[rev-vdW-DF2] Ru(MeCp)2 adsorbed on Ru(0001) precovered with 7.5 O per nm², A = 1.59 nm²: Bader charge on the adsorbate (net) = 0.27 e, change in work function due to adsorption = -1.56 eV, wavenumber of the stiffest harmonic adsorbate mode = 3150 cm^-1
[rev-vdW-DF2] reaction Al(N(CH3)2)3* → Al(N(CH3)2)2* + N(CH3)2* on Al/Ni-terminated NiAl(110) precovered with 2.4 dmap per nm², 1.64 nm² cell, dmap: 1-dimethylamino-2-propoxide (remark: this method missed its lab check on clean surfaces' barriers; the layer has a lower arrangement that the search missed; the surface itself rearranges; the layer rearranges into a higher form than its reference, and a lower one may exist; any barrier to entering the layer is left out): transition-state energy referenced to the vapour-phase reactant = -0.02 eV